Simulation summary

crystal & space group & method & remark & result \\
\hline
cubic intermetallic CaAgCu$_{4}$ & F-43m & vdW-DF2 & doubtful: it includes the strain energy of another functional's geometry & formation enthalpy -0.16 eV/atom \\
NbTa5C6 & P-3m1 & DFT (r2SCAN) & - & formation enthalpy -0.73 eV/atom \\
tetragonal Cd$_{2}$MgSTe$_{2}$ & I-4m2 & DFT-LDA & - & directionally averaged hole effective mass (harmonic mean) 0.278 m0 \\
cubic intermetallic ZrHfRu$_{2}$ & Fm-3m & AM05 & - & density of states within about 0.2 eV of the Fermi energy 0.227 states/eV per atom; Fermi-surface average of v$_{F}$ 4.580 10⁵ m/s \\